Simulation summary

When an intermediate of the gas-phase reaction Hf(CH3O)3Cp + cyclo[OSiH2OSiH2] → Hf(OSiH2OSiH2OCH3)(CH3O)2Cp (singlet, with both the old and the new bonds; second reactant: a molecular model of a siloxane ring of two Si; surface modeled: silica) is calculated with PW6B95-D3(BJ)//ωB97X-D3(BJ) (remark: not checked against measurements), the relative enthalpy ΔH at 298 K (isolated reactants taken as zero) is -109.8 kJ/mol.
We ran ωB97M-V//ωB97X-D3(BJ) on a reaction intermediate of TiBr4 + BH3 → TiHBr3 + BH2Br (ligand exchange, gas phase) (2S+1 = 1, both reactant-side and product-side bonds present) (remark: not checked against measurements) and found that its relative enthalpy ΔH at 298 K (isolated reactants taken as zero) is -59.0 kJ/mol.
When an intermediate of the gas-phase addition OsO4 + BH3 → OsH(O)3(BH2O) (singlet, with both the old and the new bonds) is calculated with r²SCAN-D4//ωB97X-D3(BJ) (remark: not checked against measurements), the relative enthalpy ΔH at 298 K (isolated reactants taken as zero) is -48.2 kJ/mol.
We ran r²SCAN-D4//ωB97X-D3(BJ) on the reactant complex of the gas-phase oxygen transfer PtCl2(CO) + N2O → PtOCl2(CO) + N2 (spin multiplicity 1) (remark: not checked against measurements; strong spin-orbit coupling is left out) and found that its relative enthalpy ΔH at 298 K (isolated reactants taken as zero) is -54.7 kJ/mol.